First-principles data

Task: estimate the r²SCAN-D4//ωB97X-D3(BJ) result for the gas-phase dissociative electron attachment e⁻ + Se(OMe) → Se + OCH3⁻ (remark: not checked against measurements).
Answer: 0 K thermochemical threshold energy 0.94 eV

Q: What does ωB97X-D3(BJ) give for gaseous Hf(NEt2)2⁻ (doublet, anion of: bis(diethylamido)hafnium) (remark: more diffuse functions might bind the anion more)?
A: The Hf Hirshfeld charge is -0.15 e, the Hirshfeld charge on each diethylamido ligand is -0.42 e, the Hirshfeld spin density on Hf is 0.94 and the Hirshfeld spin population on each diethylamido ligand is 0.03.

Task: estimate the hybrid DFT (HSE06) result for a substitutional fluorine impurity (F_O) in an amorphous oxide of Ga and Zn in the atomic ratio 1:5 (O site originally coordinated by Ga (1.82 Å) and three Zn (1.96, 2.02 and 2.38 Å)) (remark: a learned potential made the glass; not checked against measurements; one site in one model).
Answer: (1+/1−) charge transition level below the CBM -0.25 eV

Task: estimate the HSE06 on r²SCAN geometries result for an In atom (bonded to 6 O at 2.13 to 2.25 Å) in amorphous 3:2:1 indium-gallium-zinc oxide (pristine, quenched model 1) (remark: such values missed their lab check, which had only other elements; a learned potential made the glass).
Answer: ¹¹⁵In C_Q 98 MHz

Task: estimate the DFT-PBEsol result for B2 LaTl.
Answer: length of lattice vector a 3.919 Å
In the lab, it shows a = 3.922 Å (CsCl type, 298 K).

Task: estimate the hybrid DFT (HSE06) result for F on O's site in amorphous In-Ga-Zn oxide (In:Ga:Zn = 10:1:1) (mean over 3 sites with 3 In around the replaced O) (remark: a learned potential made the glass; not checked against measurements; the sites that gave a value needn't be typical).
Answer: reaction energy ΔE for V_O (charge 0) + ½F2 → filled site (charge +1) with EF at the conduction band minimum (negative if favourable) -4.55 eV

Q: What does hybrid DFT (HSE06) give for oxygen vacancy (V_O) in the vicinity of the Si4O5N2/Si(001) interface (distance to interface 2 = 2.7 Å, in a-Si4O5N2, Si coordination number 2) (remark: one site in one model; this method missed its lab check)?
A: The a_iso (29Si, atom with the most spin, q = +1) is -1178.6 MHz.

Q: What does rev-vdW-DF2 give for a bilayer of H-MoSTe (Te-Mo-S from the bottom) on WSe2 midway between AbA BaB and AbA CbC stacking (stacking listed bottom to top, anions in uppercase, layers strained to a common in-plane lattice constant) (remark: not checked against measurements)?
A: The ΔV (top vacuum − bottom vacuum) is -1363.6 mV.

Task: estimate the r²SCAN + a Boltzmann size-effect model result for YRu2Si2 (space group I4/mmm) ((100) top surface, current in that plane and perpendicular to [010], single crystal with fully diffuse surfaces) (remark: not checked against measurements; its bulk resistivity comes from a calculation that missed its lab check).
Answer: 295 K resistivity of a square nanowire, 5 nm × 5 nm cross-section 28.5 μΩ-cm, 295 K resistivity of a square nanowire, 10 nm × 10 nm cross-section 19.3 μΩ-cm and 295 K resistivity of a square nanowire, 20 nm × 20 nm cross-section 14.9 μΩ-cm

Q: What does hybrid DFT (HSE06) give for interstitial H in amorphous In-Ga oxide (In:Ga = 3:1) (180-atom sample no. 4) (remark: a learned potential made the glass; the activation energy is too high, to judge by measurements)?
A: The long-range diffusion barrier relative to the most stable site, q = +1 is 1.14 eV.

Task: estimate the r²SCAN-D4//ωB97X-D3(BJ) result for the gas-phase dissociative electron attachment e⁻ + CH2FCH=CH2 → allyl + F⁻ (parent molecule: 3-fluoropropene, allyl: allyl radical) (remark: not checked against measurements).
Answer: 0 K thermochemical threshold energy 0.63 eV

Q: What does HSE06 on r²SCAN+rVV10 geometries give for monoclinic (P21/c) ZrO2 with Ca on 6.25% of the cation sites and compensating vacancies on 3.12% of the O sites (clamped to the polar phase's (111) plane at +2% biaxial strain, in its own lowest orientation, one quasi-random Zr30Ca2O62 cell) (remark: not checked against measurements)?
A: The theoretical band gap Eg (counting any defect levels) is 4.93 eV.